Simulation summary

bare cubic TaN(100), distorted, Cl atom (bonded to Mo) of intact adsorbed MoOCl4, coverage 0.65 per nm²
functional: r²SCAN+rVV10
remark: the thin slab distorts; the surface is metastable, as it has a lower form; partly dissociated, with a bond stretched by over 18%; at best metastable, as a reacted form is lower
bond distance R(Cl–Mo): 2.38 Å
height z (z = 0 at the top heavy atom of the adsorbate-free surface): 3.9 Å

silicon (100) surface in the 2×1 reconstruction with one hydrogen atom bonded to each dimer atom, Cl atom (in Cl4HMo; bonded to Mo; 5.1 Å above the adsorbate-free surface's top heavy atom) of reacted MoOCl4 (split into Cl4Mo (on H) and O (on Si)), coverage 0.85 per nm²
functional: r²SCAN+rVV10
remark: other products may be lower
bond distance R(Cl–Mo): 2.26 Å